Crystal, Space group, Theory, Computed Eg (direct) [eV]
HfSiO4, #141, HSE06, 7.63